Calculated properties

compound, symmetry, case, functional, remark, result
WMn2, Fd-3m, -, r2SCAN+rVV10, -, DOS near EF (about ±0.2 eV) 1.112 states/eV per atom
Sr3MgO, Pm-3m, -, WC, doubtful, DOS near EF (about ±0.2 eV) 0.778 states/eV per atom
Ga2NSb, Pmc21, at 2 GPa, PBEsol, -, DOS near EF (about ±0.2 eV) 0.224 states/eV per atom
TaMoN, P4/nmm, -, r2SCAN-L, -, DOS near EF (about ±0.2 eV) 0.273 states/eV per atom
Na2MoBr6, R-3, -, PBEsol+SOC, -, DOS near EF (about ±0.2 eV) 0.598 states/eV per atom; largest atomic spin magnetic moment 1.686 μ_B; magnitude of the largest atomic orbital magnetic moment 0.151 μ_B
Ta2ZrTiN4, P3m1, -, vdW-DF3-opt2, -, DOS near EF (about ±0.2 eV) 0.363 states/eV per atom
LaMo2B2N, I4/mmm, -, HSE06, -, DOS near EF (about ±0.2 eV) 0.282 states/eV per atom
Sr4Zn, Pm-3m, -, HSE06, doubtful, DOS near EF (about ±0.2 eV) 1.401 states/eV per atom
CaCu2AgZn2, P-3m1, -, AM05, -, DOS near EF (about ±0.2 eV) 0.377 states/eV per atom
Sc4NSe3, Cmmm, -, PBEsol, -, DOS near EF (about ±0.2 eV) 0.398 states/eV per atom; Voigt–Reuss–Hill shear modulus 67.69 GPa; polycrystalline Young's modulus (Hill) 167.2 GPa; Poisson's ratio νH in the Hill approximation 0.235; longitudinal sound velocity vl (polycrystalline) 6.178 km/s; polycrystalline transverse sound velocity 3.637 km/s
CmCo2, Fd-3m, -, optB86b-vdW, "not the ground state; doubtful: the run may have ended in a false, metastable or unconverged electronic or spin state", DOS near EF (about ±0.2 eV) 5.166 states/eV per atom; largest atomic spin magnetic moment 0.000 μ_B
AgCu2SiS4, I-42m, -, r2SCAN+D3(BJ), -, DOS near EF (about ±0.2 eV) 0.740 states/eV per atom
Y2Ag2Te, P-6m2, -, PBEsol, -, DOS near EF (about ±0.2 eV) 0.976 states/eV per atom; Voigt–Reuss–Hill shear modulus 11.80 GPa; polycrystalline Young's modulus (Hill) 33.50 GPa; C11 95.06 GPa; C12 74.25 GPa; C13 55.50 GPa
ReAg8, I4/mmm, -, HSE06, -, DOS near EF (about ±0.2 eV) 0.338 states/eV per atom; near-EF spin polarization -47.32 %; largest atomic spin magnetic moment 3.144 μ_B
Zr4AuZn3, P4/mmm, -, BLYP, -, DOS near EF (about ±0.2 eV) 0.651 states/eV per atom
Cu2Sn3, P-3m1, -, r2SCAN-L, -, DOS near EF (about ±0.2 eV) 0.412 states/eV per atom
YHfZr, P3m1, -, BEEF-vdW, -, DOS near EF (about ±0.2 eV) 1.601 states/eV per atom; mean Fermi velocity ⟨vF⟩ 2.743 10⁵ m/s; Drude plasma energy ħω_p averaged over directions 4.083 eV; intraband plasma energy for polarisation parallel to the basal plane 4.082 eV; unscreened plasma frequency along c 4.087 eV; direction-averaged ρλ 10.06 10⁻¹⁶ Ω m²
BaPt2Al2, I4/mmm, -, LDA, -, DOS near EF (about ±0.2 eV) 0.436 states/eV per atom
YZnAs, P-6m2, -, optB88-vdW, -, DOS near EF (about ±0.2 eV) 0.189 states/eV per atom; mean Fermi velocity ⟨vF⟩ 4.997 10⁵ m/s
Au2In3, P-3m1, on the lattice of Ir2In3, LDA, -, DOS near EF (about ±0.2 eV) 0.338 states/eV per atom
AlSe (aluminium monoselenide), P63/mmc, -, HSE06+D3(BJ), -, DOS near EF (about ±0.2 eV) 0.261 states/eV per atom; mean Fermi velocity ⟨vF⟩ 9.553 10⁵ m/s
Pd2AgCu3, P4/mmm, -, WC, -, DOS near EF (about ±0.2 eV) 0.251 states/eV per atom
BaPdInAl, R3m, -, rMS-RPBEl, -, DOS near EF (about ±0.2 eV) 0.871 states/eV per atom; mean Fermi velocity ⟨vF⟩ 3.765 10⁵ m/s
HfTiTe4, P2/m, at 4.5 GPa, r2SCAN+D3(BJ), -, DOS near EF (about ±0.2 eV) 0.321 states/eV per atom